wurtzite ZnSe (space group P63mc) by LDA → energy relative to the zinc blende structure 5.16 meV/atom
boron nitride (space group Fmm2) by rVV10 → energy relative to the zinc blende structure -86.58 meV/atom